Computed values

Compound & Symmetry & Functional & Remark & Result \\
\hline
As$_{10}$Se$_{3}$ & No. 166 & r2SCAN meta-GGA & - & width of the spectral range with hyperbolic behavior 0.00 eV; metric chroma (C*) 2; CIE L* 80; color coordinate a* -1; b* -2; lowest principal plasma energy 1.35 eV \\
NaCl-type thorium monosulphide & - & r²SCAN, for the best-conducting or the mean polarisation & above a zero of ε1 at 0.86 eV that is too damped to count & lowest plasmon energy for the most conductive or the average polarisation 13.59 eV \\